Simulation summary

tetragonal SrPbBa2Ti4O12 (I4/mmm) | HSE03 (remark: doubtful: it includes the strain energy of another functional's geometry) | formation energy referenced to the P4/mmm phases of SrBaTi2O6 and PbBaTi2O6 -0.069 meV atom⁻¹